Calculated properties

With r²SCAN on HSE06 geometries, we obtain for a nearest-neighbor V$_{\mathrm{In}}$–V$_{\mathrm{O}}$ pair in c-indium oxide (charge 0, spin 1/2, on the In site with 6 O at a mean 2.19 Å, about C1 symmetry, nucleus: In with 6 O at 2.11 to 2.22 Å, 4.66 Å from the atom with the most spin) (remark: this charge is never the stable one) a NQCC of ¹¹⁵In of 174 MHz and a net spin within the atom's Voronoi cell of 0.000 electrons.
Calculations on P$_{\mathrm{O}}$ in monoclinic IGZO (InGaZnO$_{4}$) (No. 10) (Ga and Zn ordered in rows, charge 0, spin 1/2, on the O site with 2 Ga and 2 Zn at a mean 2.03 Å, about Cs symmetry, nucleus: In with 6 O at 2.13 to 2.24 Å, 3.44 Å from the atom with the most spin) with PBEsol on HSE06 geometries (remark: this charge is never the stable one) yield a NQCC of ¹¹⁵In of 162 MHz and a net spin within the atom's Voronoi cell of 0.002 electrons.